DFT results

LDA predicts that ordered Mg0.5Cd0.5S in R-3m, #166 has a calculated minimum direct band gap of 1.458 eV.